formula  space group  method  result
Li2CdSnS4  C222_1  r2SCAN+rVV10  net magnetic moment 0.00 μB/atom
BiNiO3  P-1  r2SCAN+U  volume 11.8 Å³/atom
corundum-type Mg4Ta2O9  -  hybrid DFT (HSE06)  theoretical least direct gap 5.98 eV; theoretical band gap with spin-orbit coupling 5.92 eV
BSe  P-3m1  HSE06+D3  theoretical band gap 2.49 eV